According to Hartree-Fock, α-O [C2/m] (at 3 GPa) has a maximum site-projected spin moment of 0.731 μ_B.
According to hybrid DFT (HSE06), VNb [Fd-3m] (keeping the TaNb lattice) (remark: doubtful) has a maximum site-projected spin moment of 2.266 μ_B.